DFT results

orthorhombic HfSiCSn (No. 25) by DFT-LDA (remark: doubtful) => density of states N(E) averaged over approximately E_F ± 0.2 eV 0.614 states/eV per atom
tetragonal Au2PbSb (No. 123) by optB88-vdW => density of states N(E) averaged over approximately E_F ± 0.2 eV 0.459 states/eV per atom, mean magnitude of the group velocity on the Fermi surface 10.68 10⁵ m/s, single-crystal elastic constant C11 92.12 GPa, single-crystal elastic constant C12 87.19 GPa, single-crystal elastic constant C13 32.88 GPa, single-crystal elastic constant C33 154.8 GPa
tetragonal TiGeO4 (No. 82), (001) plane strained biaxially by -0.75% by HSE06 hybrid DFT => volume per atom 21.1 Å³/atom
orthorhombic VRu (No. 74) by r2SCAN meta-GGA => unit-cell edge length a 2.961 angstrom, unit-cell edge length b 4.204 angstrom, lattice constant c 8.582 angstrom, calculated density 9.451 g/cm^3, average nearest-neighbour interatomic distance 2.541 angstrom